Calculated properties

r2SCAN+rVV10 gives the reaction Hf(NMe2)4 → C8H23HfN4* + H* (by C-H scission; Hf(NMe2)4 = tetrakis(dimethylamido)hafnium) at a full inhibitor layer of C6H6 (bound by C6H6 → C6H5* + ½ H2; 2.7 per nm²) on clean W(110) (supercell area of 1.48 nm²) an atoms-in-molecules (AIM) charge of the reacting W atom at the transition state of 0.21 e, an atoms-in-molecules (AIM) charge of the reacting C atom at the transition state of 0.65 e and an atoms-in-molecules (AIM) charge of the reacting H atom at the transition state of -0.40 e.

r2SCAN + one-dimensional multiphonon theory with HSE06 coupling predicts that a substitutional Ta impurity at the Hf site in o-hafnium oxide [Pca21] (spin-polarized, total moment 1 μB at charge state -2 and 0 μB at charge state -3, not the lowest-energy structure but a metastable one at charge state -3) (remark: one charge is never the lowest (negative U); such values missed their lab check badly, and real capture can be far faster) has a direct non-radiative multiphonon capture cross-section for electrons at 300 K, defect initially in charge state -2 of 3e-20 cm².

r2SCAN+rVV10 gives a loss peak (mostly the scissor of NH2 bonded to Si) in the infrared difference spectrum (after less before, reacting groups only, field normal to the surface, 20 cm-1 line width) of the step N-H* + MoO2Cl2 → N-MoO2Cl* + HCl on Si(100)-(2×1), with one NH2 and one H on each dimer, and every NH2 on the same side of the row (1.2 nm² cell) (remark: not checked against measurements; this method's intensities are noisy on Si and Ge, and weak ones by twofold or more; the product may have lower forms) an IIR lost per cell (one line of equal height) of 20 km/mol.

r2SCAN + harmonic transition-state theory gives an N vacancy near the interface of Si3N4 on the polar faces of GaN (1.2 Å into the amorphous Si3N4 from interface 1, the Ga face, (0001), of GaN against Si3N4, total charge +2, reaction: H in the N vacancy → the vacancy + H on a nearby anion) (remark: one path at one site in one model; a higher saddle may be missing; more than one step, with one saddle converged; only H's modes are counted, with one too many at the saddle; no tunnelling; not checked against measurements) a forward-rate isotope ratio, H over D, at T = 125 °C of 0.5 and a forward-rate isotope ratio, H over D, at T = 400 °C of 0.7.

a collision-limit estimate on PBE0-D3(BJ) with Lindemann falloff predicts that the gas-phase reaction Al(acac)(CH3)2 → Al(acac)(CH3) + CH3 (acac: acetylacetonate) (remark: not checked against measurements) has an upper bound on the rate constant as log10(k/s⁻¹), 300 °C, 100 Pa N2 of -10.8.

transition-state theory on optB88-vdW//r2SCAN+rVV10 predicts that the reaction Ru(EtCp)2 → C14H17Ru* + H* (by C-H scission; Ru(EtCp)2 = bis(ethylcyclopentadienyl)ruthenium) at a full inhibitor layer of 2,2,6,6-tetramethyl-3,5-heptanedione (enol) (bound by Hthd → C11H19O2* + ½ H2; 1.9 per nm²), less one molecule per cell, on clean Ru(0001) (A = 1.57 nm², P = 10 Pa) (remark: not checked against measurements; assumes that the H is carried off; the inhibitors move aside, over an unknown barrier; with estimated vibrations) has a lg(r_net / s⁻¹) per site, competing pathways excluded, T = 150 °C of 2.4, a lg(r_net / s⁻¹) per site, competing pathways excluded, T = 250 °C of 3.9 and a lg(r_net / s⁻¹) per site, competing pathways excluded, T = 350 °C of 3.5.

HSE06 on r2SCAN geometries gives an O atom (bonded to 3 In and 1 Zn; 3.42 Å from the defect) at an O vacancy holding one H (charge -1; as H on metal; the missing O was bonded to 1 In, 1 Ga and 1 Zn; nearest metals Ga at 1.7 Å, Zn at 1.9 Å, Zn at 2.9 Å, In at 3.2 Å and In at 3.6 Å) in amorphous InGaZnO4 of low density (5.24 g/cm³) (remark: such values missed their lab check; a learned potential made the glass; it may ionize in a larger cell; metals trap two of the electrons, and in HSE06 such forms are almost never as stable as charge +1) an oxygen-17 quadrupolar coupling C_Q of 3.78 MHz.

PW6B95-D3(BJ) on a saddle from the learned potential OrbMol-v2 gives the gas-phase reaction MoOF4 + Si(NH2)3 → MoF4 + Si(O)(NH2)3 (second reactant: a molecular model of a K centre, which is a threefold Si with an unpaired electron; surface modeled: silicon nitride) (remark: not checked against measurements; DFT didn't confirm this saddle) a transition-state electronic energy relative to the separated reactants (doublet path, step 2 of 2) of 81.8 kJ/mol.

LAK on r2SCAN geometries gives an O atom (bonded to 3 In and 1 Zn at 1.95 to 2.24 Å) in amorphous mixed oxide of indium, gallium and zinc in the atomic proportions 2:1:1 (defect-free, melt-quenched sample 6) (remark: such values missed their lab check; a learned potential made the glass) an oxygen-17 quadrupolar coupling C_Q of -1.74 MHz.

B3LYP-D4/C-PCM with 12 explicit outer waters predicts that aqueous [MoO3(C2H4NO2)(OH)]²⁻ (trigonal bipyramidal, singlet, ligand bound by 1 amine N; ligand, in any protonation state: glycinate) has an avg. d(Mo–N_amine) of 2.573 Å, a mean Mo–oxo bond distance of 1.750 Å, a mean molybdenum–oxygen distance for coordinated OH⁻ of 1.928 Å, a number of solute–H···OH₂ hydrogen bonds to the outer waters of 0.00 and a nHB accepted from outer-shell waters of 10.

transition-state theory on rev-vdW-DF2//r2SCAN+rVV10 predicts that the reaction Hf(OiPr)4 → Hf(OiPr)3* + OiPr* (Hf(OiPr)4 = tetraisopropoxohafnium) on non-crystalline Al2O3 with 7.2 surface OH groups per square nanometer (A = 2.22 nm², P = 10 Pa) (remark: this method missed its lab check on sticking probabilities; a higher saddle may lie on the way; an unconfirmed saddle; includes a surface proton's move; one patch of a glass that a learned potential made; other bonds change too; the product can fall back, so it assumes a further step that takes 1 s; the saddle may be that of another motion; the slab has a lower form; with estimated vibrations) has a lg(r_net / s⁻¹) per site, competing pathways excluded, T = 150 °C of 1.0, a lg(r_net / s⁻¹) per site, competing pathways excluded, T = 250 °C of 0.8, a lg(r_net / s⁻¹) per site, competing pathways excluded, T = 350 °C of -0.3 and a lg(r_net / s⁻¹) per site, competing pathways excluded, T = 450 °C of -2.8.

PBE0-D3(BJ)//ωB97X-D3(BJ) gives the gas-phase protolysis B(CH3)3 + HCl → BCl(CH3)2 + CH4 (remark: the same calculation in ωB97M-V missed its lab check on activation energies) an activation enthalpy ΔH‡ at 298 K for the singlet pathway from isolated reactants of 57.9 kJ/mol.

DFT-r2SCAN gives a Ga atom (neighbours O at 1.80, 1.84 and 1.93 Å; H at 1.60 Å; nearest metal Zn at 2.95 Å; 1.6 Å from the defect) at interstitial H (charge -1; as H on metal; nearest metals Ga at 1.6 Å, Zn at 1.9 Å, Zn at 2.6 Å, Ga at 2.7 Å and Ga at 3.1 Å) in amorphous mixed oxide of indium, gallium and zinc in the atomic proportions 1:3:6 (remark: such values missed their lab check; a learned potential made the glass; usually not the lowest form at this charge) a C_Q(⁷¹Ga) of -21.8 MHz and an EFG asymmetry parameter η of 0.62.

DFT-PBEsol predicts that wurtzite GaN doped with 16.7% Lu on the cation sites ((0001) monodomain film, in-plane biaxial strain +1%, a single quasi-random Ga40Lu8N48 configuration) (remark: the same calculation in r2SCAN+rVV10 missed its lab check) has an effective d33 of a film clamped by its substrate, along the film normal of 5.53 pm/V.

r2SCAN+rVV10 gives a substrate-free Hf0.5Zr0.5O2 film with a thickness of 5 cation layers, cut parallel to the (111) plane of the polar Pca21 crystal (polarized along c, alternating planes of hafnium and zirconium, 4 oxygen per 45 Å² of each face exchanged for 2 fluorine apiece) (remark: not checked against measurements) a ⟨M–O⟩ bond length of 3-coordinated O at the negative polar (P⁻) termination of 2.10 Å, an average Bader charge of O bonded to 3 cations at the negative polar face of -1.29 e, a ⟨M–O⟩ bond length of 4-coordinated O at the negative polar (P⁻) termination of 2.18 Å and an average Bader charge of O bonded to 4 cations at the negative polar face of -1.31 e.

DFT-PBEsol gives cobalt-doped HfO2 in the polar Pca2_1 phase, Co on 3.12% of cation sites with compensating V_O on 1.56% of O sites (zero external stress, random alloy modelled by one Hf31CoO63 SQS) (remark: not checked against measurements) an a-axis lattice constant of 5.221 Å, a unit-cell parameter b of 5.014 Å and a c-axis lattice constant of 5.051 Å.

TASK on r2SCAN geometries gives Tl-doped SiGe (F-43m, 6.25% of Si sites substituted, 1.5×10²¹ cm⁻³) (long-range-ordered alloy, regularly spaced neutral dopants, constrained to the pristine r2SCAN cell, no SO coupling) (remark: not checked against measurements) a spectral weight of the unfolded band at the Fermi surface of 62 %, a Tl-projected weight of the band at EF of 11 % and a site-projected band weight at the Fermi surface (replaced atom, before doping) of 2.5 %.

rev-vdW-DF2 predicts that CH3CCH surface species on a NbSi2(10-12) slab with silicon termination has a zero-point energy change on adsorption (ΔZPE) of 0.07 eV, a net Bader charge of the adsorbate of -1.56 e, a ΔWF on adsorption, 1.53 nm² per adsorbate of -0.32 eV and a largest harmonic frequency of the adsorbed species of 2995 cm-1.

r2SCAN+rVV10 gives layered hexagonal (held flat) GaN with Lu on 16.7% of the cation sites (stress-free, one quasi-random Ga40Lu8N48 cell) (remark: not checked against measurements) a total energy relative to the wurtzite structure of 352.1 meV per formula unit.

DFT-r2SCAN predicts that wurtzite AlN doped with 16.7% B on the cation sites ((0001) monodomain film, in-plane biaxial strain -2%, a single quasi-random Al40B8N48 configuration) (remark: not checked against measurements; linear only in small strains) has an elastic stiffness constant C11 of 484 GPa, an elastic stiffness constant C12 of 177 GPa, an elastic stiffness constant C13 of 108 GPa, an elastic stiffness constant C33 of 371 GPa and an elastic stiffness constant C44 of 124 GPa.

transition-state theory on ωB97M(2)//PBE0-D3(BJ) predicts that the gas-phase reaction AlMe2(OEt) → AlHMe2 + MeCHO (remark: not checked against measurements; the saddle lies below the separated products) has a log10 k∞ (s⁻¹) at 200 °C of -4.9, a log10 k∞ (s⁻¹) at 300 °C of -1.7 and a log10 k∞ (s⁻¹) at 400 °C of 0.5.

DFT-r2SCAN gives an extra Sr atom in amorphous InGaZnO4 (charge +2, mean over cells' lowest sites) (remark: this method missed its lab check; a learned potential made the glass) a nearest-neighbour distance from Sr of 2.39 Å.

r2SCAN+rVV10//rev-vdW-DF2 gives adsorbed cyclopentadiene (C5H6) on Mo(111) (remark: the same calculation in rev-vdW-DF2 missed its lab check on binding energies) a harmonic Gibbs free energy of adsorption at 10 Pa and 200 °C of -1.28 eV, a harmonic Gibbs free energy of adsorption at 10 Pa and 300 °C of -1.00 eV and a harmonic Gibbs free energy of adsorption at 10 Pa and 400 °C of -0.72 eV.

r2SCAN+rVV10 predicts that a short-circuited Al(110)/wurtzite AlN(0001)/Al(110) capacitor (monodomain ferroelectric 8 cation layers thick, fcc Al strained to be commensurate with it, sharp interfaces, layers indexed from the interface where P points into the film) (remark: not checked against measurements) has an out-of-plane polar shift between the cation and anion sublattices at cation layer 7 of 0.59 Å and an out-of-plane polar shift between the cation and anion sublattices at cation layer 8 of 0.62 Å.

ωB97M-V/SMD//B3LYP-D4 with no outer waters gives the aqueous conversion of [Ta(HCO3)(OH)4(H2O)] (distorted octahedral, singlet, ligand bound by 1 O, protonated at O) to [Ta(CO3)(OH)3(H2O)] (octahedral, singlet, ligand bound by 2 O) (balanced by liquid water; ligand, in any protonation state: carbonate) (remark: not checked against measurements) a standard Gibbs free energy change at 25 °C of -7.3 kJ/mol.

ωB97M-V//ωB97X-D3(BJ) gives the gas-phase ion-pair formation e⁻ + SeMe(SMe) → SeMe⁺ + SMe⁻ + e⁻ (remark: not checked against measurements) a thermochemical reaction threshold ΔE(0 K) of 9.39 eV.

ωB97M-V//ωB97X-D3(BJ) gives gaseous V(NEtMe) (name: (ethylmethylamido)vanadium) a V 4s weight in the excess-electron MO of the relaxed anion of 75 %, a contribution from outside the free atoms' occupied shells to the extra electron's orbital in the optimised anion of 19 % and an RMS radius of the excess-electron orbital in the relaxed anion of 2.7 Å.

optB88-vdW//r2SCAN+rVV10 gives the reaction O-H* + WCl5 → O-WCl4* + HCl at a full inhibitor layer of acetic acid (bound by AcOH + OH* → C2H3O2* + H2O; 3.4 per nm²) on non-crystalline SiO2 with 4.1 surface OH groups per square nanometer (supercell area of 1.45 nm²) (remark: not checked against measurements; one patch of a glass that a learned potential made; the slab has a lower form) an ETS relative to the separated reactants of 1.26 eV, an activation barrier from the adsorbed state of 2.59 eV, a transition-state energy difference between the inhibited and uninhibited surfaces (inhibited − uninhibited, each at its best site) of 1.80 eV, a ΔE_rxn (separated reactants → adsorbed products) of 1.01 eV and an energy of the separated products relative to the separated reactants of -0.20 eV.

PBEsol on r2SCAN geometries predicts that a substitutional Rh impurity at the Sc site in scandium trialuminide [Pm-3m] (rich limits from the elemental reference phases or the onset of spontaneous vacancy formation, neglecting secondary compound phases) (remark: not checked against measurements) has a dissolution energy of Rh from bulk Rh (Al-rich) of -0.88 eV and a dissolution energy of Rh from bulk Rh (Sc-rich) of 1.02 eV.

RPBE//rev-vdW-DF2 gives the PF3 adlayer on the Si-terminated Mo5Si3(110) surface (A = 1.01 nm²) (remark: not checked against measurements; at best metastable in rev-vdW-DF2) a mean adsorption energy per adsorbate at 5.0 per nm² (negative values mean binding) of 0.00 eV.

DFT-HSE06 gives Ru on Zn's site in wurtzite ZnO [P63mc] (charge +1, spin 5/2, about C3v symmetry, nucleus: Zn with 4 O at 1.95 to 2.01 Å, 3.3 Å from the atom with the most spin, mean of 6 alike) (remark: the isotropic part lacks core polarization) an isotropic hyperfine coupling constant of ⁶⁷Zn of 0.16 MHz and a ⁶⁷Zn anisotropic hyperfine constant b (A∥ = a + 2b) of 0.19 MHz.

r2SCAN+rVV10 predicts that W_3 on TiN(111) with the next N plane completely substituted by O (most stable three-dimensional or standing geometry) (remark: an idealized termination) has a shortest W-W internuclear distance in the cluster of 2.19 Å, a shortest distance to a surface O atom of 1.99 Å, a cluster net charge from Bader analysis of 1.79 e, a Hirshfeld net spin population N↑ − N↓ of the cluster of 0.2 μB and a metal–support adhesion energy of the whole cluster, with the free cluster held in its adsorbed shape (positive if bound) of 5.36 eV.